Calculated properties

According to r²SCAN, Sc9Ni3PtAu5 [Cm] (close pair) (remark: doubtful: the cells may differ in a second way, such as a distortion that only some of them made, so their differences needn't come from the stated change) has a N(E) within ~0.4 eV of E_F of 0.646 states/eV per atom and a binding energy E_b of the defect pair (negative for attraction) of 0.062 eV.
According to GGA-PBEsol, TiTaPt2Al4 [Pmm2] has a N(E) within ~0.4 eV of E_F of 0.652 states/eV per atom.